NaZnPSe4 (I-4) | r²SCAN+rVV10 | electron mass (in the ab plane) 2.5 m_e | electron mass (along c) 1.3 m_e
NbIBr3 (Immm) | r²SCAN+rVV10 | electron mass (along c) 2.2 m_e | electron mass (along a) 2.2 m_e | electron mass (along b) 3.0 m_e